Simulation summary

Nb2O5 (space group P2_1/m, No. 11), +2.4% uniaxial strain along [100] | PBE+D3(BJ) | first-shell O bond distance (max.) 2.195 Å | ⟨ε_⊥⟩ -0.797 %
AlFe2W (space group Fm-3m, No. 225) | DFT-HSE06 (remark: not the ground state) | magnetic moment 0.24 Bohr magnetons per atom
RuEu2Si3 (space group P6/mmm, No. 191) | PBE+U | unit-cell edge length a 8.288 Å | unit cell dimension c 4.479 Å
Fe7Co (space group P2/m), +1.6% biaxial strain in the (100) plane | MACE-MPA-0 (machine-learned potential) | average volume per atom 12.1 Å^3/atom
CsS2O6 (space group R-3m, No. 166) | DFT-PBE | formation energy per atom -0.58 eV atom⁻¹
Al2GaIn2P5 (space group R3m, No. 160) | DFT-PBEsol | average volume per atom 22.3 Å^3/atom
NiCoFeMn (space group Pmm2, No. 25) | vdW-DF-cx | density of states within about 0.2 eV of the Fermi energy 1.220 states/eV per atom | Fermi velocity averaged over the Fermi surface 2.240 10⁵ m/s | spin polarization ratio near the Fermi energy 27.73 % | maximum site-projected spin moment 2.173 μ_B
ScGaN2 (space group P4/mmm) | DFT-PBE (remark: doubtful: it includes the strain energy of another functional's geometry) | total energy with respect to the R-3m-ordered phase 48.44 meV atom⁻¹
TiBaO3 (space group C222_1, No. 20), +2.4% biaxial strain in the (001) plane, other dimensions held | DFT-PBEsol | electron effective mass 0.78 m_e; vs measured: unstrained TiBaO3 (P4mm): electron mass 6.5 m_e
SnSr2GeF8 (space group P4mm, No. 99), on the lattice of Ba2SnGeF8 | HSE06@PBE | calculated direct gap E_g,dir 4.885 eV
W2NbCN2 (space group P-6m2, No. 187) | PET-OMAD-S (machine-learned potential) | average volume per atom 10.4 Å^3/atom
SnVS4 (space group P3m1, No. 156) | DFT-HSE06 | magnetic moment 0.17 Bohr magnetons per atom
BiCu4Li2AsO8 (space group P4mm, No. 99) | SevenNet-0 (machine-learned potential) | elastic stiffness c44 21.49 GPa | VRH Poisson's ratio 0.364
ScGaAl2N4 (space group P3m1), -1.5% biaxial strain in the (0001) plane | DFT-PBEsol | unit-cell edge length a 3.167 Å | unit cell dimension c 10.48 Å | calculated density 4.098 g/cm3 | average distance from each atom to its closest neighbor 1.926 Å | shortest Sc–X distance (X in the first shell) 1.998 Å | first-shell Sc bond distance (max.) 2.139 Å
Sn7NaK (space group P3m1, No. 156) | DFT-PBE | calculated energy band gap 0.00 eV
BaGeO2S (space group P4/mmm, No. 123), at 10 GPa | DFT (LDA) | average volume per atom 14.2 Å^3/atom
NiCoFe2 (space group P4mm, No. 99) | DFT-PBEsol | magnetic moment 1.92 Bohr magnetons per atom
Ag2PbAsI (space group P3m1), +0.75% biaxial strain in the (0001) plane | MACE-MPA-0 (machine-learned potential) | average volume per atom 29.6 Å^3/atom
MnCo2Fe3 (space group P-3m1, No. 164) | revPBE | magnetic moment 2.12 Bohr magnetons per atom
Zr2SrBa3O8 (space group Amm2, No. 38), +1.5% uniaxial strain along [001] | DFT-PBEsol (remark: doubtful) | hole conductivity effective mass (directional harmonic mean) 1.709 m_e
Si3C2 (space group Cm), -1.6% uniaxial strain along [010] | DFT-PBE | density of states within about 0.2 eV of the Fermi energy 0.149 states/eV per atom | elastic strain energy 2.814 meV atom⁻¹ | uniaxial stress (+ tensile, − compressive) -4.330 GPa
PbBi2Ca (space group P4/mmm, No. 123) | BLYP (remark: doubtful) | Fermi velocity averaged over the Fermi surface 6.482 10⁵ m/s
Bi4S3Te3 (space group C2/m), at 3 GPa | PBE+D3(BJ) | average volume per atom 28.3 Å^3/atom
Ti2ZrBa3O9 (space group P4mm, No. 99), +0.75% biaxial strain in the (001) plane | PET-OMAD-S (machine-learned potential) | average volume per atom 13.4 Å^3/atom